First-principles data

otherwise H-covered Si(111), band of the Si-Si stretch of SiH3 bonded to Si (mixed with the Si-Si stretch of SiH2 bonded to two Si; motion of the slab's own bonds; one mode per cell) at the reacting site after the step Si2H6(g) → Si2H5* + H* (at two neighbouring top atoms (bare Si and bare Si)), 1.2 nm² cell
functional: r²SCAN+rVV10
remark: not checked against measurements; the product may have lower forms; less sure, as it couples to atoms that were held
infrared intensity (per cell, field normal to the surface): 0.6 km/mol